First-principles data

Compound & Symmetry & System & Functional & Remark & Result \\
\hline
a 5-atom In cluster on bare MgO(100) & - & unreacted with the surface & r²SCAN+rVV10 & this method missed its lab check & energy of the heaped or upright form less the flat-lying form 0.16 eV \\
Mo self-diffusion along the coincidence interface of Mo(110) with Ru(0001) & - & 15:16 surface cells in registry, relative rotation 24.7°, ruthenium strained by 3% and 0.9% & r2SCAN meta-GGA & this method missed its lab check; an idealized interface; metastable, as the host can rebuild around the defect; may depend on the cell's width & migration barrier of the Mo self-interstitial (along [-111]) 1.31 eV; migration barrier of the Mo self-interstitial (along [1-12]) 1.31 eV \\
gaseous WOCl4(C2H4)⁺ & - & doublet, rearranged, cation of: tetrachloro(ethylene)oxotungsten & ωB97X-D3(BJ) & - & Hirshfeld charge on the W atom 0.73 e; Hirshfeld charge on the O atom -0.19 e; least positive Hirshfeld charge on one Cl atom -0.01 e; most positive Hirshfeld charge on one Cl atom 0.06 e; Hirshfeld spin population on the W atom 0.01; Hirshfeld spin population on the O atom 0.00 \\
[1-10] symmetric tilt grain boundary Σ9(114) in fcc rhodium & - & - & PBEsol + Landauer transport & the same calculation in r2SCAN missed its lab check & specific resistance 0.418 fΩ m²; mean electron reflection probability 49.6 %; Landauer conductance per area 1.187 ×10¹⁵ S/m² \\
InNi2Lu2 & Cmmm, no. 65 & after r2SCAN structural relaxation, unit cell with c < a < b & r²SCAN + SOC & - & product ρλ of resistivity and mean free path (constant mean free path, along a) 9.78 ×10⁻¹⁶ Ω m²; product ρλ of resistivity and mean free path (constant mean free path, along b) 29.8 ×10⁻¹⁶ Ω m²; product ρλ of resistivity and mean free path (constant mean free path, along c) 11.5 ×10⁻¹⁶ Ω m²; product ρλ of resistivity and mean free path (constant mean free path, from the conductivity's mean over directions) 13.5 ×10⁻¹⁶ Ω m² \\
clean (0001) facet of Ru & - & bis(ethylcyclopentadienyl)ruthenium adsorbed on a full inhibitor layer of HCOOH (bound by HCOOH → CHO2* + ½ H2; 7.6 per nm²), simulation cell cross-section 1.57 nm² & optB88-vdW//r²SCAN+rVV10 & not checked against measurements & molecular adsorption energy (negative if bound) -1.05 eV \\
amorphous MoO3 with 4.1 OH per nm² (a model of molybdenum's native oxide) & - & reaction Ru(dmpd)2 → Ru(dmpd)* + dmpd* (Ru(dmpd)2 = bis(2,4-dimethylpentadienyl)ruthenium), 1.46 nm² cell & r²SCAN+rVV10 & this method missed its lab check on barriers; from a constrained structure, not a true saddle; one patch of a glass that a learned potential made & transition-state energy (relative to the separated reactants) 0.84 eV \\
gas-phase reaction ZnI2 + HF → ZnFI + HI & - & - & transition-state theory on ωB97M-V//PBE0-D3(BJ) & not checked against measurements; the saddle lies below the separated products; the barrier from the reactants' complex may be much higher & log10 of the rate per molecule in s⁻¹ under 100 Pa of the co-reactant (200 °C) -2.6; log10 of the rate per molecule in s⁻¹ under 100 Pa of the co-reactant (300 °C) -1.4; log10 of the rate per molecule in s⁻¹ under 100 Pa of the co-reactant (400 °C) -0.5 \\
underdense amorphous InGaZnO4 of density 4.75 g/cm³ & - & Zn atom (with a share of the trapped electrons; neighbours O at 1.92 and 2.02 Å; nearest metal Zn at 2.32 Å; 4.16 Å from the defect) at interstitial H (charge -1; as a hydroxyl; nearest metals Zn at 2.4 Å, Zn at 2.4 Å, Zn at 2.5 Å, Zn at 2.5 Å and Ga at 2.6 Å) & r2SCAN meta-GGA & such values missed their lab check; a learned potential made the glass; it may ionize in a larger cell; metals trap two of the electrons, and in HSE06 such forms are almost never as stable as charge +1 & quadrupole coupling C_Q of ⁶⁷Zn 39.8 MHz; field-gradient asymmetry η 0.55 \\
H:Si0.5Ge0.5(100)-(2×1) with both atoms of every dimer singly H-terminated & - & C atom (in C5H9N2, which has no bond to the surface; bonded to H, C and N; one of 2 alike) of reacted 1,3-dimethylimidazol-2-ylidene (turned into C5H9N2 (with H from the slab, with no bond to the surface)), surface concentration Γ = 0.82 nm⁻² & HSE06 ΔSCF on r²SCAN+rVV10 geometries & one random arrangement of the alloy; other products may be lower & core-level C 1s binding energy (from the vacuum level of the adsorbate-free surface, calibrated to one measured line) 290.31 eV \\
the aqueous cleavage of the Si-N bond of Si(OPO(OH)2)(OH)2-NHSiH3 (a cluster model of nitride in phosphoric acid) by HF2⁻ & - & 3 further explicit waters, etchant at 1 mol/L, associative path & PBE0-D3(BJ)/SMD//B3LYP-D4 & this method missed its lab check; ωB97M-V's Si-N barriers are far below those from measured etch rates & Gibbs energy barrier at 25 °C (largest rise from the reactants or any minimum reached first) 31.8 kJ/mol; log10 of the Eyring rate per bond in s⁻¹ (25 °C, 1 mol/L of etchant) 7.2 \\
AcOH → CH3CO + OH (gas phase) & - & parent molecule: acetic acid & PBE0-D3(BJ)//ωB97X-D3(BJ) & not checked against measurements & bond dissociation energy at 0 K 4.60 eV \\
GaAs & F-43m, no. 216 & C substituting for Ga at the (110) antiphase boundary, after lateral translation from the ideal structure, q = +1, ΔE = E(defect at fault) − E(defect in bulk) & HSE06 on r²SCAN geometries (VASP) & not checked against measurements; the reference site may not be converged & site energy (0.9 Å from the fault's middle, beside 1 Ga and 3 As) -0.822 eV; site energy (3.0 Å from the fault's middle, beside 4 As) 0.101 eV \\
amorphous In-Ga-Zn-O (In:Ga:Zn = 2:1:1) & - & In atom (with a share of the trapped electrons; neighbours O at 2.09, 2.13, 2.21 and 2.22 Å; nearest metal In at 2.84 Å; 2.54 Å from the defect) at interstitial H (charge -1; as a hydroxyl; nearest metals Ga at 2.4 Å, In at 2.5 Å, In at 2.6 Å, Zn at 2.7 Å and In at 3.0 Å) & LAK on r²SCAN geometries & such values missed their lab check, which had only other elements; a learned potential made the glass; it may ionize in a larger cell; metals trap two of the electrons, and in HSE06 such forms are almost never as stable as charge +1 & quadrupole coupling C_Q of ¹¹⁵In 212 MHz; field-gradient asymmetry η 0.72 \\
Ge dangling bond (backed by two O and one Ge) with added F near the interface of GeO2 on Ge(001) (model 2) & - & 1.2 Å into the a-GeO2 from interface 1 & HSE06 hybrid DFT & one site in one model; the site was built around H, so may be tight; a lower structure may be missing; not checked against measurements & binding energy (positive if bound) relative to interstitial F 8.8 Å into the Ge (Fermi level at the VBM of Ge) 1.92 eV; binding energy (positive if bound) relative to interstitial F 8.8 Å into the Ge (Fermi level at mid-gap of Ge) 2.14 eV; binding energy (positive if bound) relative to interstitial F 8.8 Å into the Ge (Fermi level at the CBM of Ge) 1.81 eV \\
InAs & - & substitutional Sb on the As site, electrically neutral & r²SCAN + T-matrix and Boltzmann transport & this method missed its lab check; the host's gap nearly or wholly closes in this functional & threshold defect concentration (lowering the lattice thermal conductivity at 300 K by 10%) 3.9e+19 cm⁻³; threshold defect concentration (lowering the lattice thermal conductivity at 300 K by 50%) 9.5e+20 cm⁻³ \\
intermediate in the aqueous cleavage of the Si-Cl bond of Si(SiH3)3-Cl (a cluster model of silicon after a halogen's etch) by water (helped by NH3) & - & 3 further explicit waters, etchant at 1 mol/L, associative path; at this point: adduct & ωB97M-V/SMD//B3LYP-D4 & - & Si-Cl Wiberg bond order (bond to the leaving group) 0.31; intrinsic atomic orbital charge on the central Si 0.35 e; intrinsic atomic orbital charge on the leaving Cl -0.67 e; Si-O Wiberg bond order (new bond) 0.45 \\
β-Si3N4(0001) with 6.0 NH2/nm² and 6.0 NH/nm² & - & band of the rock of NH2 bonded to Si (mixed with the bend of NH bonded to two Si; 7 modes per cell) at the reacting site before the step N-MoF5* + NH3 → N-MoF4(NH2)* + HF (earlier: MoF6 binds at N-H and loses F as HF; one surface proton had also moved), supercell cross-section 1.5 nm² & rev-vdW-DF2 & such values missed their lab check in r2SCAN+rVV10; less sure, as it couples to atoms that were held & harmonic wavenumber (intensity-weighted mean) 824 cm-1 \\
gas-phase abstraction Ir(MeCp)(cod) + H → Ir(cyclo[C(CH2)CHCHCHCH])(cod) + H2 & - & cod: 1,5-cyclooctadiene & ωB97M-V//ωB97X-D3(BJ) & this method missed its lab check on activation energies & activation enthalpy at 298 K (from separated reactants, doublet path) 30.5 kJ/mol \\
Zr & P6_3/mmc, no. 194 & H–vacancy complex, H coordinated by 3 Zr & r2SCAN meta-GGA & - & shortest H-Zr distance 2.01 Å; distance of H from the nearest ideal Zr site (a vacated one) 1.78 Å \\
the reaction EtCpH* → (EtCp)* + H* on Al/Co-terminated CoAl(110) & - & EtCpH: 1-ethylcyclopentadiene & rev-vdW-DF2 & this method missed its lab check & activation barrier from the adsorbed reactant 0.60 eV; energy of the transition state relative to the gas-phase reactant -1.40 eV \\
gas-phase dissociative ionization e⁻ + InH2(SMe) → InH2 + SMe⁺ + 2 e⁻ & - & - & ωB97M-V//ωB97X-D3(BJ) & not checked against measurements & thermochemical threshold energy at 0 K 12.30 eV \\
reaction Ta(N(CH3)2)2(NH2)* + H* → Ta(N(CH3)2)(NH2)* + HN(CH3)2* on N-terminated ε-TaN(10-11) & - & - & RPBE//rev-vdW-DF2 & the saddle is only one stage's, and another may be higher; DFT didn't follow the whole path & activation barrier from the separately adsorbed reactants 2.11 eV \\
amorphous In-Ga-Zn oxide (In:Ga:Zn = 1:1:2) & - & Zn atom (bonded to 4 O; 3.87 Å from the defect) at an O vacancy holding one H (charge -1; as H on metal; the missing O was bonded to 1 In, 1 Ga and 2 Zn; nearest metals Zn at 2.0 Å, Ga at 2.0 Å, In at 2.1 Å, Zn at 2.3 Å and Zn at 3.4 Å) & LAK on r²SCAN geometries & such values missed their lab check; a learned potential made the glass; it may ionize in a larger cell; metals trap two of the electrons, and in HSE06 such forms are almost never as stable as charge +1 & quadrupole coupling C_Q of ⁶⁷Zn 18.0 MHz \\
bare TiN(100) surface & - & bis(ethylcyclopentadienyl)ruthenium adsorbed on a full inhibitor layer of methanethiol (bound by MeSH → CH3S* + ½ H2; 6.2 per nm²), simulation cell cross-section 1.78 nm² & rev-vdW-DF2//r²SCAN+rVV10 & not checked against measurements & molecular adsorption energy (negative if bound) -0.68 eV \\
uncovered (111) face of iridium & - & Ru atom (in C14H17Ru; bonded to 10 C) of the adsorbed product of the step Ru(EtCp)2 → C14H17Ru* + H* (Ru(EtCp)2 dissociates at a C-H bond of an ethyl's CH3), surface concentration Γ = 0.98 nm⁻² & PBEsol ΔSCF on r²SCAN+rVV10 geometries & its lab check passed, but had no case like this; its calibration, in a metal, may not carry over; the product may have lower forms; a charge-transfer final state, so the main line may lie higher; less sure for a transition metal in a compound & core-level Ru 3d5/2 binding energy (from the Fermi level, calibrated to one measured line) 280.05 eV \\
OH-terminated amorphous HfO2 (6.7 OH nm⁻²) & - & reaction O-[C4H12NSi]* + Hf(OtBu)4 → O-Hf(OtBu)3* + [C4H12NSi]OtBu (Hf(OtBu)4 = tetrakis(tert-butoxo)hafnium) at a full inhibitor layer of bis(dimethylamino)dimethylsilane (bound by SiMe2(NMe2)2 + H* → SiC4H12N* + C2H7N; 1.7 per nm²), less one molecule per cell,, simulation cell cross-section 1.19 nm² & rev-vdW-DF2//r²SCAN+rVV10 & not checked against measurements; one patch of a glass that a learned potential made & reaction energy (from the separated reactants to the adsorbed products) -0.30 eV; reaction energy (from the separated reactants to the separated products) 0.12 eV \\
amorphous Al2O3 with 7.2 OH per nm² & - & reaction O-H* + MoCl5 → O-MoCl4* + HCl at a full inhibitor layer of acetylacetone (enol) (bound by Hacac + OH* → C5H7O2* + H2O; 3.6 per nm²), less one molecule per cell,, 1.11 nm² cell & rev-vdW-DF2//r²SCAN+rVV10 & not checked against measurements; a product has no bond to the surface, and might desorb; a surface atom is drawn up, over an unknown barrier; one patch of a glass that a learned potential made; the slab has a lower form & reaction energy (from the separated reactants to the adsorbed products) -1.78 eV; reaction energy (from the separated reactants to the separated products) -1.43 eV \\
cation-deficient wurtzite AlN with 2.08% of cation sites vacant to compensate Ge on 6.25% of cation sites & - & stress-free, Al44Ge3N48 SQS supercell, one configuration, monodomain & DFT (PBEsol) & the same calculation in r2SCAN+rVV10 missed its lab check & piezoelectric constant d33 6.6 pm/V; piezoelectric constant d31 -2.8 pm/V; piezoelectric constant d15 -3.2 pm/V; piezoelectric constant d33,f of a clamped film (along c) 4.90 pm/V \\
methyl-terminated amorphous SiO2 with residual OH (2.8 Si-CH3 and 1.4 OH per nm²), a model of SiOCH & - & inhibitor layer of ethanol (bound by EtOH → C2H5O* + H*, opening a bond of the surface), simulation cell cross-section 1.45 nm² & optB88-vdW//r²SCAN+rVV10 & r2SCAN+rVV10 missed its lab check on layers' densities and losses; one patch of a glass that a learned potential made; sensitive to the site; the slab may have a lower form; this layer may not form & saturation coverage (until sites run out or further molecules gain over 0.8 eV less than the first) 3.4 molecules per nm² \\
adsorbed Si atoms on the Ni-terminated δ-Ni2Si(100) facet (b < a < c setting) & - & cell cross-section 1.05 nm^2 & r²SCAN+rVV10//rev-vdW-DF2 & not checked against measurements; the surface itself rearranges; at best metastable in rev-vdW-DF2 & mean formation energy per adsorbate (21.0 per nm², against SiH4(g) and H2(g)) -0.11 eV \\
RhHF5···AlH2F product complex formed by gas-phase ligand exchange between RhF6 and AlH3 & - & spin quartet & ωB97X-D3(BJ) & - & entropy at 298 K and 1 bar relative to the separated reactants -109.0 J/(mol K); F-Al distance (shorter additional bond between the two reactants) 1.75 Å; F-Al Mayer bond order (shorter additional bond between the two reactants) 0.72; F-Al distance (longer additional bond between the two reactants) 1.88 Å; F-Al Mayer bond order (longer additional bond between the two reactants) 0.50; total Hirshfeld charge on the first reactant's atoms -0.46 e \\